Computed values

At the PBEsol+SOC level, MnFeNi<sub>4</sub>Ga<sub>2</sub> in P4/mmm shows a net spin moment of 0.95 μB/atom.
At the HSEsol level, infinite-layer LaNiO<sub>2</sub> (at a pressure of 10 GPa) shows a net spin moment of 0.24 μB/atom.
According to AM05, FeB2 in P6/mmm has a net spin moment of 0.20 μB/atom.
At the DFT-HSE06 level, SrFeCr<sub>2</sub>O<sub>8</sub> in P-3m1 (uniaxial strain ε = +1% along [11-20]) shows a net spin moment of 0.33 μB/atom.
According to vdW-DF-cx, MnFe2Ni in P4/mmm (-0.8% biaxial strain in the (001) plane) (remark: doubtful) has a net spin moment of 0.67 μB/atom.
At the DFT-PBEsol level, CrNbF<sub>6</sub> in P4/mmm (ferromagnetic order) shows a net spin moment of 0.23 μB/atom.
At the DFT-PBEsol level, FeCo<sub>5</sub>Li<sub>2</sub> in I4/mmm (same cell size and shape as FeCo<sub>5</sub>Zn<sub>2</sub>) shows a net spin moment of 1.25 μB/atom.
According to DFT-r2SCAN, Ca<sub>3</sub>FeNb<sub>2</sub>O<sub>9</sub> in P-3m1 (at a pressure of 3 GPa) has a net spin moment of 0.27 μB/atom.
At the DFT-PBEsol level, Fe<sub>5</sub>Ge<sub>2</sub> in Ibam (-2% (001) biaxial strain) shows a net spin moment of 1.21 μB/atom.
At the DFT-PBEsol level, K2FeRuO6 in R3m shows a net spin moment of 0.13 μB/atom.
At the OFR2 level, TiCo<sub>4</sub>Pt in F-43m (-1% (111) biaxial strain) (remark: doubtful) shows a net spin moment of 0.92 μB/atom.
At the DFT-HSE06 level, Pt<sub>2</sub>PdCo<sub>3</sub> in P3m1 shows a net spin moment of 1.24 μB/atom.
According to DFT-PBEsol, CrFe<sub>5</sub>Al<sub>4</sub> in P4/mmm (remark: doubtful) has a net spin moment of 0.14 μB/atom.
According to DFT-PBEsol, TaFeCo4 in F-43m (on the lattice of HfFeCo4) has a net spin moment of 1.13 μB/atom.
According to DFT (LDA), half-Heusler NiMnSb (+2.25% (001) biaxial strain, out-of-plane dimension fixed) has a net spin moment of 1.33 μB/atom. Experiment gives unstrained NiMnSb (C1b, F-43m) a saturation moment per atom of 1.28 μB.
At the rVV10 level, C4H12Br4FeAs in F-43m (at 2 GPa) shows a net spin moment of 0.23 μB/atom.
At the rev-vdW-DF2 level, VSn<sub>2</sub>Se<sub>6</sub> in C2/m (+3% strain along the [010] axis, no transverse cell relaxation) shows a net spin moment of 0.08 μB/atom.
According to DFT-PBEsol, VGeO<sub>4</sub> in Cmmm has a net spin moment of 0.16 μB/atom.
According to DFT-r2SCAN, orthorhombic Ga2CrTeO8 in Cmmm (+2.4% biaxial (001) strain at constant perpendicular cell length) has a net spin moment of 0.17 μB/atom.
According to DFT-PBEsol, an atomically thin sheet of neptunium triiodide has a net spin moment of 1.00 μB/atom.
According to BEEF-vdW, Fe<sub>3</sub>Pt<sub>2</sub>Pd in Imma (ferromagnetic order) has a net spin moment of 1.66 μB/atom.
According to DFT-r2SCAN, Dy<sub>2</sub>CuO<sub>4</sub> in I4/mmm has a net spin moment of 1.45 μB/atom.
At the DFT-r2SCAN level, Cr<sub>2</sub>GaN in R3m (ferromagnetic order) shows a net spin moment of 1.19 μB/atom.
At the DFT-r2SCAN level, RbPrSe<sub>2</sub> in R-3m (at a pressure of 1 GPa) shows a net spin moment of 0.50 μB/atom.
At the DFT-PBEsol level, FePd<sub>4</sub>Zn in P4/mmm (remark: not the ground state) shows a net spin moment of 0.00 μB/atom.
According to DFT-r2SCAN, VAg<sub>5</sub> in P2/m has a net spin moment of 0.00 μB/atom.
At the DFT-PBEsol level, RbCr<sub>5</sub>S<sub>8</sub> in C2/m (+1.5% (001) biaxial strain, out-of-plane dimension fixed) shows a net spin moment of 1.07 μB/atom.
At the MVS level, MnPtS<sub>2</sub> in R-3m shows a net spin moment of 0.74 μB/atom.
At the DFT-PBEsol level, Ta<sub>4</sub>CoAl<sub>3</sub> in Cm shows a net spin moment of 0.07 μB/atom.
At the DFT-r2SCAN level, FeRu<sub>5</sub>Sn<sub>6</sub> in C2/m shows a net spin moment of 0.48 μB/atom.
According to DFT-r2SCAN, ZnCuMo<sub>2</sub>O<sub>8</sub> in P-1 (at a pressure of 4 GPa) has a net spin moment of 0.08 μB/atom.
According to DFT-HSE06, U<sub>2</sub>Rh<sub>2</sub>In in P4/mbm has a net spin moment of 0.85 μB/atom.